Computed values

* Hf4CuGa(101) slab (space group P4/mcc, #124), 6.1 Å thick film: r2SCAN meta-GGA surface energy 1.96 J/m²
* KH2MnPO5(100) slab (space group Pmn2_1, #31), 8.5 Å thick film: PET-OMat-S (machine-learned potential) (remark: not the ground state) surface energy 0.47 J/m²
* Ti3SnC(100) slab (space group P4/mbm, #127), 5.9 Å thick film: DFT-LDA (remark: doubtful: it includes the strain energy of another functional's geometry) surface energy 2.41 J/m²
* BaAl2Te4(101) slab (space group P4/nbm, #125), 7.8 Å thick film: N12 (remark: doubtful: it includes the strain energy of another functional's geometry) surface energy 0.39 J/m²
* SrRuSi3 (space group I4mm), (100) surface, 8.4 Å film: r2SCAN+SOC (remark: doubtful: it includes the strain energy of another functional's geometry) surface energy 1.05 J/m²
* HfTi2SiO8(100) slab (space group Imm2, #44), 9.6 Å thick film: LAK (remark: doubtful: it includes the strain energy of another functional's geometry) surface energy 1.04 J/m²
* Nb5Al(010) slab (space group Cmmm, #65), 6.8 Å thick film: rev-vdW-DF2 (remark: doubtful: it includes the strain energy of another functional's geometry) surface energy 2.71 J/m²
* SrHfIr2Al(100) slab (space group I-4m2, #119), 12.7 Å thick film: GGA-PBEsol surface energy 1.51 J/m²
* TiTaWRu(110) slab (space group P4mm, #99), 13.3 Å thick film: GGA-PBEsol surface energy 3.02 J/m²
* ordered Cd0.5Hg0.5Te(001) slab (space group Pnma, #62), 6.0 Å thick film: Stillinger-Weber (force field) surface energy 0.27 J/m²
* ordered Mg0.4Cd0.2Zn0.4Se(100) slab (space group I-4m2, #119), 4.1 Å thick film: GGA-PBEsol surface energy 0.36 J/m²
* niobium gallium carbide MAX phase(11-20) slab (space group P6_3/mmc, #194), 4.7 Å thick film: r2SCAN meta-GGA surface energy 2.44 J/m²
* CdZn2SeTe2(100) slab (space group I-4m2, #119), 10.7 Å thick film: PBEsol+D3 surface energy 0.49 J/m²
* ordered CdSe0.5Te0.5(100) slab (space group P4/nmm, #129), 6.3 Å thick film: r2SCAN meta-GGA surface energy 0.55 J/m²
* Co2MoSi3(11-20) slab (space group R3m, #160), 5.7 Å thick film: r2SCAN meta-GGA (remark: doubtful: it includes the strain energy of another functional's geometry) surface energy 2.33 J/m²
* CuHg2BS4(100) slab (space group I-4, #82), 13.6 Å thick film: SCAN+rVV10 (remark: doubtful: it includes the strain energy of another functional's geometry) surface energy 0.73 J/m²
* La2YNi(110) slab (space group P4mm, #99), 7.4 Å thick film: HSE06 hybrid DFT (remark: doubtful: it includes the strain energy of another functional's geometry) surface energy 0.82 J/m²
* In2TeS (space group Pmn21), (110) surface, 12.5 Å film: GGA-PBEsol surface energy 0.15 J/m²
* Ru2Si(001) slab (space group C2/m, #12), 5.4 Å thick film: GGA-PBEsol surface energy 2.86 J/m²
* TiNi2Cu(001) slab (space group Pmmn, #59), 4.4 Å thick film: HSE06 hybrid DFT (remark: doubtful: it includes the strain energy of another functional's geometry) surface energy 2.13 J/m²
* Au2Ag7Ga2(010) slab (space group C2/m, #12), 4.0 Å thick film: HSE06 hybrid DFT (remark: doubtful: it includes the strain energy of another functional's geometry) surface energy 0.96 J/m²
* La2BiTe(11-20) slab (space group R-3m, #166), 4.6 Å thick film: MACE-MPA-0 (machine-learned potential) surface energy 0.67 J/m²
* palladium silicide(110) slab (space group Fm-3m, #225), 12.0 Å thick film: r2SCAN meta-GGA surface energy 1.20 J/m²
* ordered In0.25Al0.75P0.5As0.5(11-20) slab (space group R3m, #160), 10.0 Å thick film: HSE06 hybrid DFT surface energy 0.78 J/m²